DFT results

| crystal | space group | system | method | remark | result |
|---|---|---|---|---|---|
| dissociative electron capture by CrS yielding Cr⁻ + S in the gas phase | - | - | CCSD(T)//ωB97X-D3(BJ) | not checked against measurements | thermochemical threshold energy at 0 K 2.53 eV |
| hydroxylated m-HfO2(-111) with terminal and bridging OH coverages of 2.3 and 2.3 nm⁻² | - | surface O atom (bonded to 3 Hf; 1.3 Å below the surface's top heavy atom; one of 3 alike) | HSE06 ΔSCF on r²SCAN+rVV10 geometries | its lab check passed, but had no case like this | core-level O 1s binding energy (from the vacuum level, calibrated to one measured line) 534.73 eV; core-level O 1s binding-energy shift (relative to the substrate's own line) -0.46 eV |
| a free-standing (111) film of 5 cation layers cut from polar orthorhombic (Pca21) ZrO2 | - | polar axis c, with 1 × (O²⁻ added on the positive face and O²⁻ taken off on the negative face) per 46 Å² cell | one-shot HSE06 on r²SCAN+rVV10 orbitals and geometries | not checked against measurements; the k-mesh can miss a band edge | electron affinity (from the bulk band edge, polarization's positive face) 1.45 eV; electron affinity (from the bulk band edge, polarization's negative face) 1.26 eV |
| the reaction CH3CCHCCH* → CH3CCH* + CHC* on Si-terminated NiSi2(111) | - | - | rev-vdW-DF2 | this method missed its lab check | activation barrier from the adsorbed reactant 1.93 eV |
| tantalum disilicide | No. 180 | off-center N on the Ta site | LAK + defect scattering theory | not checked against measurements; another form has nearly the same energy | residual resistivity in the dilute limit (averaged over directions) 61.7 μΩ cm per at.% |
| CH3* on Si-terminated HfSi(210) (cell axes b < c < a) | - | - | detailed balance with unit sticking on RPBE//rev-vdW-DF2 | the same calculation in rev-vdW-DF2 missed its lab check on binding energies | log10 of the desorption rate constant in s⁻¹ (200 °C) 3.6; log10 of the desorption rate constant in s⁻¹ (300 °C) 5.9; log10 of the desorption rate constant in s⁻¹ (400 °C) 7.5 |
| dimerized Ge(100) slab (2×1 reconstruction, one terminal H per dimer atom) | - | cell's unreacted Ge-H bonds (7, held in place) around the step Ge-H* + HfCl4 → Ge-Cl* + HfHCl3, A_cell = 1.3 nm² | PBEsol Born charges | not checked against measurements; rough, from few k-points | summed infrared intensity of their stretches (before the step, field normal to the surface) 177 km/mol |
| OSG network (SiCOH) of composition Si22C22O33H66 with as many CH3 groups as silicon atoms | - | one CH4 molecule, most favorable site in one cell, center to nearest glass atom 2.1 Å before insertion, shortest contact after insertion 2.43 Å for H–H | rev-vdW-DF2 on r²SCAN+rVV10 geometries | not checked against measurements; the glass is a bond-switching model | solution energy (from the free gas, negative if bound) -0.23 eV |
| Y-Ni-In compound Y2Ni2In | No. 127 | geometry optimized at the r²SCAN level | HSE06 + Boltzmann transport with a constant mean free path | not checked against measurements | transverse orbital magnetoresistance Δρ/ρ (averaged over three axes, with field times mean free path at 100 T nm) 3.6 %; transverse orbital magnetoresistance Δρ/ρ (averaged over three axes, with field times mean free path at 1000 T nm) 74 %; longitudinal orbital magnetoresistance Δρ/ρ (averaged over three axes, with field times mean free path at 100 T nm) 1.3 %; longitudinal orbital magnetoresistance Δρ/ρ (averaged over three axes, with field times mean free path at 1000 T nm) 13 % |
| gas-phase ion-pair formation e⁻ + nPrOH → CH3CH2CH2O⁺ (rearranged) + H⁻ + e⁻ | - | parent molecule: 1-propanol | r²SCAN-D4//ωB97X-D3(BJ) | not checked against measurements | thermochemical threshold energy at 0 K 9.70 eV |
| Ti3AlC(001)/m-HfO2(001)/Ti3AlC(001) stack | - | added O atom (bonded to 2 Hf at 2.04 to 2.09 Å and 1 Ti at 2.41 Å; 2.1 Å into the monoclinic HfO2(001) from the electrode's outer plane) at interstitial O (2.1 Å into the monoclinic HfO2(001) from the electrode's outer plane) in a stack | PBEsol ΔSCF on r²SCAN geometries | atoms' shifts narrowly missed their lab check; one small model of the interface; includes a wider rearrangement of the stack; the stack's own moments are left out; the shift's zero is unsure by a few tenths of an eV | core-level O 1s binding-energy shift (relative to the mean line 3 to 5.5 Å from the metal in the monoclinic HfO2(001) without the defect) -1.14 eV; initial-state part of the O 1s shift (relative to the mean line 3 to 5.5 Å from the metal in the monoclinic HfO2(001) without the defect) -0.48 eV; final-state (screening) part of the O 1s shift (relative to the mean line 3 to 5.5 Å from the metal in the monoclinic HfO2(001) without the defect) -0.66 eV |
| the gas-phase reaction MoO2HI → MoO2 + HI | - | - | ωB97M(2)//PBE0-D3(BJ) | not checked against measurements | reaction enthalpy at 298 K 320.9 kJ/mol |
| gas-phase reaction WO2Br2 → WO2Br + Br | - | - | CCSD(T)//PBE0-D3(BJ) | - | bond dissociation enthalpy at 298 K 380.3 kJ/mol |
| Te solute at the Σ5(210)[001] STGB in fcc Ag | - | 1 solute atom per 0.75 nm² | GGA-PBEsol | only its sign in r2SCAN was checked against measurements | Rice-Wang change in the work of separation per solute atom (negative if embrittling) (solute left where the cleavage finds it) -0.52 eV |
| reaction CH3* + O* → CH2* + OH* on the Rh(211) surface | - | - | rev-vdW-DF2 | this method missed its lab check | activation barrier from the separately adsorbed reactants 1.13 eV |
| bare W(110) surface | - | reaction GeH4 → GeH3* + H* (dissociative adsorption), lateral cell area of 1.13 nm² | rev-vdW-DF2//r²SCAN+rVV10 | not checked against measurements; other bonds change too | reaction energy (from the separated reactants to the product) -4.18 eV |
| monoclinic (P21/c) ZrO2 with Be on 3.12% of the cation sites and compensating vacancies on 1.56% of the O sites | - | clamped to the polar phase's (001) plane at +2% biaxial strain, in its own lowest orientation, one quasi-random Zr31BeO63 cell | GGA-PBEsol | not checked against measurements | mean static permittivity (at fixed strain) 20.2; static permittivity normal to the film (at fixed strain, with its long axis in the film's plane and its twofold axis in the film's plane) 22.4; mean optical permittivity 5.20; lowest principal static permittivity (at fixed strain) 17.1; middle principal static permittivity (at fixed strain) 21.1; highest principal static permittivity (at fixed strain) 22.4 |
| wurtzite AlN co-doped with Ca (8.33% of cation sites) and Ti (8.33% of cation sites) | - | (0001) thin film under -2% biaxial strain, one quasirandom Al40Ca4Ti4N48 supercell | r²SCAN | not checked against measurements | lattice constant a 3.120 Å; lattice constant c 5.103 Å |
| gas-phase reaction ReF6 + NH3 → ReF5(NH2) + HF | - | - | transition-state theory on r²SCAN-D4//PBE0-D3(BJ) | not checked against measurements; spin-orbit coupling is treated only roughly; the barrier from the reactants' complex may be much higher | log10 of the rate per molecule in s⁻¹ under 100 Pa of the co-reactant (200 °C) -5.0; log10 of the rate per molecule in s⁻¹ under 100 Pa of the co-reactant (300 °C) -3.7; log10 of the rate per molecule in s⁻¹ under 100 Pa of the co-reactant (400 °C) -2.8 |
| one additional H atom incorporated in an amorphous WSi2 matrix | - | in one cell, at the highest saddle of the easiest endless path, with nearby atoms W 1.82, W 1.85, Si 2.01, Si 2.05 Å away, without zero-point energy | r²SCAN | not checked against measurements; a cell of the glass isn't fully settled; for H in metallic glasses such barriers are mostly above the measured ones; a learned potential made the glass | activation energy of permeation (per atom, from H2 gas) 1.07 eV; activation energy of diffusion 1.00 eV |
| a-InGaZnO (In:Ga:Zn = 3:1:1) | - | Ga atom (neighbours O at 1.79, 1.81 and 1.82 Å; nearest metal Zn at 2.89 Å; 1.99 Å from the defect) at an O vacancy (charge +1; the missing O was bonded to 2 In and 1 Ga; nearest metals In at 1.7 Å, Ga at 2.0 Å, In at 2.3 Å, In at 3.0 Å and In at 3.4 Å) | r²SCAN | a learned potential made the glass; it may ionize in a larger cell; this form is never the stable one in HSE06 | net s spin on the atom (in its PAW sphere) 0.024 electrons; net p spin on the atom (in its PAW sphere) 0.045 electrons; net d spin on the atom (in its PAW sphere) 0.014 electrons |
| calcium-doped HfO2 in the polar Pca2_1 phase, Ca on 3.12% of cation sites with compensating V_O on 1.56% of O sites | - | (111) thin film under 0% biaxial strain, one quasirandom Hf31CaO63 supercell | r²SCAN+rVV10 | - | mean Bader charge of Ca 1.58 e; mean Bader charge of Hf 2.73 e; mean Bader charge of O -1.37 e |
| gas-phase formation of Cu(C2H5) and Al(C2H5)2Cl from CuCl and Al(C2H5)3 via ligand exchange | - | - | ωB97M-V//ωB97X-D3(BJ) | not checked against measurements | reaction enthalpy at 298 K -27.6 kJ/mol; Gibbs energy of reaction at 100 °C and 1 bar -33.2 kJ/mol; Gibbs energy of reaction at 200 °C and 1 bar -35.3 kJ/mol; Gibbs energy of reaction at 300 °C and 1 bar -37.3 kJ/mol; Gibbs energy of reaction at 400 °C and 1 bar -39.4 kJ/mol |
| F–H bond scission in adsorbed HF on Mo(110) with a F precoverage of 10.7 × 10^14 cm⁻² | - | lateral cell area: 1.12 nm² | optB88-vdW//rev-vdW-DF2 | the same calculation in rev-vdW-DF2 missed its lab check on clean surfaces' barriers; an adsorbed state may be short-lived; the layer has a lower arrangement that the search missed; the layer rearranges into a higher form than its reference, and a lower one may exist | activation barrier from the adsorbed reactant 0.51 eV |